Calculated properties

Si dangling bond (backed by one Ge, one O and one Si) with B in place of the Si near the interface of SiO2 on Si0.5Ge0.5(001) strained to Si, distance from interface 2 into the Si0.5Ge0.5: 0.7 Å | r2SCAN (remark: one site in one model; shallow levels aren't counted) | thermodynamically stable charge state for all Fermi levels in the Si0.5Ge0.5 gap 0.00 e